| compound | space group | case | method | remark | result |
|---|---|---|---|---|---|
| Cu1 Ga1 Pt2 | #139 | neutral Cu-site vacancy, simulation box of 32 atoms | r2SCAN | - | average outward breathing displacement of the defect's nearest neighbours -0.029 Å; maximum displacement of a host atom from its unrelaxed position 0.062 Å |
| Ag1 In4 Sb1 Se8 | #160 | neutral Se-site vacancy (next to 3 In and 1 Sb), simulation box of 28 atoms | r2SCAN | - | average outward breathing displacement of the defect's nearest neighbours -0.074 Å; maximum displacement of a host atom from its unrelaxed position 0.686 Å |
| NbMoS2Se2 | P-6m2 | neutral Se vacancy, 24-atom cell | r2SCAN+D3(BJ) | - | average outward breathing displacement of the defect's nearest neighbours -0.043 Å |
| As4 Ga5 N1 | #44 | neutral Ga-site vacancy (next to 2 N), simulation box of 30 atoms | r2SCAN | doubtful: the result may have an error that comes from the set-up or the analysis | average outward breathing displacement of the defect's nearest neighbours 0.478 Å |
| Al3 Co1 Ni3 Pt1 | #6 | neutral Al-on-Ni antisite defect (site 2 of 3), simulation box of 24 atoms | r2SCAN | - | average outward breathing displacement of the defect's nearest neighbours 0.028 Å; maximum displacement of a host atom from its unrelaxed position 0.274 Å |
| Fe1 Ni12 Pt3 | #139 | neutral Ni-site vacancy (next to 2 Fe, 8 Ni and 2 Pt), simulation box of 32 atoms | r2SCAN | - | average outward breathing displacement of the defect's nearest neighbours -0.025 Å; maximum displacement of a host atom from its unrelaxed position 0.072 Å |
| NbN (niobium nitride) | #189 | neutral Nb-site vacancy (3-fold site), simulation box of 36 atoms | r2SCAN | - | average outward breathing displacement of the defect's nearest neighbours 0.044 Å; maximum displacement of a host atom from its unrelaxed position 0.044 Å |
| P2 Se4 Zr5 | #12 | neutral P-on-Zr antisite defect (site 3 of 3), simulation box of 33 atoms | r2SCAN+D3(BJ) | - | average outward breathing displacement of the defect's nearest neighbours -0.065 Å; maximum displacement of a host atom from its unrelaxed position 0.109 Å |